Simulation summary

Q: What does r2SCAN+rVV10 give for a Zn atom (in HOZn; bonded to O, and to 2 O of the surface) of the adsorbed product of the step O-ZnEt* + H2O → O-Zn(OH)* + C2H6 (earlier: ZnEt2 binds at O-H and loses Et as C2H6) on (0001) face of wurtzite-structure ZnO after hydroxylation, carrying 5.6 OH bridges per nm² (adsorbed at an areal density of 0.92/nm²) (remark: the slab has an unscreened polarization field; the product may have lower forms)?
A: The interatomic distance between bonded Zn and O atoms is 1.95 Å, the smallest r(Zn–O) to a substrate atom is 1.85 Å, the maximum Zn–O bond distance to the substrate is 1.92 Å and the z coordinate relative to the highest non-hydrogen atom of the slab without adsorbate is 0.8 Å.